{"compound": "α-cristobalite SiO2(101) with 4.9 Si-H per nm²", "system": "reaction BuSH → SBu* + H* (by S-H scission, opening one of the surface's Si-O bonds; BuSH = butanethiol), 1.63 nm² cell, gas at 10 Pa", "method": "transition-state theory on HSE06-D3(BJ)//r²SCAN+rVV10", "remark": "r2SCAN+rVV10 missed its lab check on sticking probabilities; with estimated vibrations", "log10[k(250 °C)/s⁻¹] for the adsorbed precursor state reacting": -5.2}